Simulation summary

Formula; Symmetry; Case; Functional; Averaged effective mass of the heavier carrier type with the HSE06 hybrid functional [mₑ]
Ba2PrAlSe5; Cmc21; carriers: both; HSE06 hybrid DFT; 0.732